Computed values

Formula & Symmetry & Case & Method & Result \\
\hline
Si$_4$CGe$_3$(010) & Cm & d$_{slab}$ = 9.2 Å & PBE & mean density of states in a window of roughly ±0.2 eV centred on E$_F$ 0.264 states/eV per atom \\
PtCu$_4$(10-11) & R-3m & d$_{slab}$ = 4.5 Å & LDA & mean density of states in a window of roughly ±0.2 eV centred on E$_F$ 0.380 states/eV per atom \\
AlCu & R-3m & - & AM05 & mean density of states in a window of roughly ±0.2 eV centred on E$_F$ 0.321 states/eV per atom; average electron speed at the Fermi level 9.372 10⁵ m/s \\
C54 TiSi$_2$(001) & Fddd & d$_{slab}$ = 6.4 Å & PBEsol & mean density of states in a window of roughly ±0.2 eV centred on E$_F$ 0.909 states/eV per atom \\
VNbC$_2$ & P4/mmm & - & PBE & mean density of states in a window of roughly ±0.2 eV centred on E$_F$ 0.529 states/eV per atom; average electron speed at the Fermi level 4.983 10⁵ m/s \\
CrCo2Si & Fm-3m & (110) surface, 5.9 Å film & PBEsol & mean density of states in a window of roughly ±0.2 eV centred on E$_F$ 1.161 states/eV per atom; degree of spin polarisation around E$_F$ 51.14 %; highest spin moment of any atom 2.494 Bohr magnetons \\
CuRu3 & Pm-3m & - & vdW-DF-cx & mean density of states in a window of roughly ±0.2 eV centred on E$_F$ 1.565 states/eV per atom; average electron speed at the Fermi level 3.023 10⁵ m/s; degree of spin polarisation around E$_F$ 9.58 %; highest spin moment of any atom 0.396 Bohr magnetons \\
Ag$_2$Cu$_3$Al$_5$(010) & C2/m & d$_{slab}$ = 4.1 Å & PBEsol & mean density of states in a window of roughly ±0.2 eV centred on E$_F$ 0.465 states/eV per atom \\